Computed values

Within r2SCAN+rVV10, BaZn2Sb2 (Pnma) is found to have a reaction energy for Sb(s) loss of 0.54 eV per Sb atom.